Crystal, Symmetry, System, Method, Remark, Work function φ [eV], experiment
(010) TiHfSi2 surface, "P21/m, monoclinic", 7.4 Å thin film, optB86b-vdW, -, 3.96, -
Ta2Si, -, "(101) film, about 10 Å thick, with Zr for the outermost Si", r2SCAN meta-GGA, -, 3.67, -
RuTiGe, -, "thin (001)-oriented layer, ≈12-Å-thick layer with the outermost Ti substituted by Ta, indices in the ordered crystal's lattice basis", DFT (PBE), -, 3.63, -
aluminum antimonide, "R-3m, rhombohedral", "isolated sheet, 2 monolayers", DFT-LDA, -, 4.44, "AlSb (zincblende, F-43m): work function 4.86 eV"
(001) Co2GeSi surface, "P21, monoclinic", 9.0 Å thin film, DFT-LDA, -, 4.78, -
titanium diselenide, -, "bismuth replacing titanium in a sheet, doped with 8.33% bismuth", r2SCAN+rVV10, -, 5.64, -
silicon ditelluride, -, "neutral silicon on the tellurium site in a sheet, 36-atom simulation cell", DFT (PBEsol), -, 4.92, -
Janus PtSSe, P3m1, "sheet, 3 layers", DFT (PBE), doubtful, 5.62, -
TaAsBr, "R3m, rhombohedral", "isolated sheet, 4 monolayers", PBE+rVV10L, doubtful, 3.91, -
(110) L21 InCu2Sc surface, -, 6.7 Å thin film, DFT (PBE), -, 4.07, -
C54 TiSi2, Fddd, "(100) surface, 9.5 Å film", DFT (PBEsol), -, 3.99, TiSi2 (Fddd): work function 3.95 eV
GeIn2Te4, -, isolated sheet, MS2, -, 5.24, -
(110) In2CuAu3 surface, "P4mm, tetragonal", 10.0 Å thin film, DFT (PBEsol), -, 4.67, -
3R-MoSSe, R3m, "sheet, 5 layers", r2SCAN+rVV10, doubtful, 6.07, -
(001) B1 hafnium mononitride surface, -, 11.3 Å thin film, DFT (PBEsol), -, 2.42, HfN (Fm-3m): work function 3.7 eV
ReMoSe4, "Cm, monoclinic", "isolated sheet, 3 monolayers", DFT-LDA, -, 4.50, -
CrB, Cmcm, "(001) surface, 4.4 Å film", WC, doubtful, 4.51, CrB (Cmcm): work function 3.02 eV (extrapolated to 0 K from linear high-temperature dependence)
PdNiGeSi, Pmn21, "(100) surface, 3.4 Å film", DFT-LDA, -, 4.81, -
Sn2TaS3Se3, "Cm, monoclinic", "isolated sheet, 2 monolayers", DFT-LDA, doubtful, 5.66, -
(010) RuWO4 surface, "Cmmm, orthorhombic", 10.2 Å thin film, DFT (PBE), -, 5.30, -
(110) face-centered cubic lithium metal surface, -, 6.1 Å thin film, DFT-LDA, -, 3.15, "Li (phase not stated): work function 2.9 eV (polycrystal, not well substantiated, field emission)"
SnSiO4, -, "(100) film, about 9 Å thick (on the ordered crystal's own axes), with S for the outermost O", WC, -, 6.01, -
(0001) Nb3Te4 surface, "P63/m, hexagonal", 3.6 Å thin film, r2SCAN+rVV10, -, 4.28, -
LuN, Fm-3m, "(001) surface, 11.7 Å film", DFT (PBE), -, 2.80, -